{"formula": "single Ru adatom on Mo(110) with 0.25 ML Mg substituted into the top layer", "xc": "PBEsol", "remark": "the same calculation in r2SCAN+rVV10 missed its lab check on metal adatoms; the added element's arrangement is assumed", "adsorption energy from the free atom (negative if bound) [eV]": -7.263}
{"formula": "gaseous 1-C6H12", "case": "name: 1-hexene", "xc": "binary-encounter-Bethe (BEB) theory on Hartree-Fock orbitals with an ωB97M-V threshold", "remark": "not checked against measurements", "electron-impact ionization rate coefficient (Maxwellian electrons, kT = 2 eV) [m³/s]": 2.8e-16, "electron-impact ionization rate coefficient (Maxwellian electrons, kT = 3 eV) [m³/s]": 2.5e-15, "electron-impact ionization rate coefficient (Maxwellian electrons, kT = 5 eV) [m³/s]": 1.8e-14, "electron-impact ionization rate coefficient (Maxwellian electrons, kT = 10 eV) [m³/s]": 9.9e-14}
{"formula": "appearance of Br⁺ from gaseous SiFCl₂Br under electron impact (co-products: SiFCl₂ + 2 e⁻)", "xc": "B2GP-PLYP-D3(BJ)//ωB97X-D3(BJ)", "remark": "not checked against measurements", "thermochemical threshold energy at 0 K [eV]": 15.65}
{"formula": "gas-phase ion-pair formation e⁻ + Si(vinyl)F → Si(vinyl)⁺ + F⁻ + e⁻", "xc": "r2SCAN-D4//ωB97X-D3(BJ)", "remark": "not checked against measurements", "thermochemical threshold energy at 0 K [eV]": 9.78}
{"formula": "Be-doped, O-deficient tetragonal ZrO₂ (P42/nmc) with Be on 3.12% of cation sites and compensating vacancies on 1.56% of O sites", "case": "lattice-matched to the polar phase's (111) plane under +2% biaxial strain, own minimum-energy orientation, cation disorder from a single Zr₃₁BeO₆₃ SQS", "xc": "r2SCAN+rVV10", "remark": "not checked against measurements; the tetragonal cell is distorted, and is tetragonal only on average", "calculated band gap (counting any defect levels) [eV]": 4.4}
{"formula": "reaction Ni(tmeda)Cl2* + H* → Ni(tmeda)Cl* + HCl* on Si-terminated NiSi2(111)", "case": "tmeda: tetramethylethylenediamine", "xc": "r2SCAN+rVV10//rev-vdW-DF2", "remark": "the same calculation in rev-vdW-DF2 missed its lab check; a lower path, on which other bonds change too, may exist; only an estimate, as no saddle converged; further bonds break past the saddle", "activation barrier from the separately adsorbed reactants [eV]": 1.19}
{"formula": "Rh(PF₃)₃ on Si-terminated MnP-type RhSi(011), axes b < a < c", "xc": "rev-vdW-DF2", "shortest bond from adsorbate Rh to surface Si [Å]": 2.49, "shortest bond from adsorbate Rh to surface Rh [Å]": 2.92, "longest Rh-P bond length within the adsorbate [Å]": 2.24, "longest F-P bond length within the adsorbate [Å]": 1.59}
{"formula": "gas-phase reaction Al(CH3)2I → Al(CH3) + CH3I", "xc": "optB88-vdW//PBE0-D3(BJ)", "remark": "not checked against measurements", "reaction enthalpy at 298 K [kJ/mol]": 295.9}
{"formula": "substitutional Ni on Co sites at the Σ11 (113)[1-10] symmetric tilt grain boundary of fluorite-type CoSi₂", "case": "area per solute atom of 0.94 nm²", "xc": "PBEsol", "remark": "not checked against measurements; the fracture surfaces are metastable", "Rice-Wang change in the work of separation per solute atom (negative if embrittling) (solute at its most stable site on either fracture surface) [eV]": -0.43}
{"formula": "amorphous multicomponent oxide with In, Ga and Zn cations in a mole ratio of 1:2:1", "case": "Zn atom (bonded to 3 O; to 5 O without the defect; 2.46 Å from the defect) at an O vacancy (charge 0; the missing O was bonded to 1 In, 2 Ga and 1 Zn; nearest metals In at 1.4 Å, Ga at 1.8 Å, Zn at 2.5 Å, Ga at 2.5 Å and Ga at 3.5 Å)", "xc": "LAK on r2SCAN geometries", "remark": "such values missed their lab check; a learned potential made the glass", "quadrupole coupling C_Q of ⁶⁷Zn [MHz]": 45.5}
{"formula": "SiCH₃/W(110) adsorption system", "xc": "rev-vdW-DF2", "remark": "this method missed its lab check", "formation energy (against CH4(g), SiH4(g) and H2(g)) [eV]": -1.55}
{"formula": "HF-mediated Si–O bond cleavage of Si(OH)₃-OH in water", "case": "no further explicit waters, etchant at 1 mol/L, associative path", "xc": "ωB97M-V/SMD//B3LYP-D4", "remark": "this method missed its lab check", "electronic energy of the reactant complex relative to the separated reactants [kJ/mol]": -27.5, "electronic energy of the first transition state relative to the separated reactants (Si-F forms and H transfer) [kJ/mol]": 53.8, "electronic energy of the intermediate relative to the separated reactants (adduct) [kJ/mol]": -45.9, "electronic energy of the second transition state relative to the separated reactants (Si-O breaks) [kJ/mol]": -43.7, "electronic energy of the product complex relative to the separated reactants [kJ/mol]": -62.1}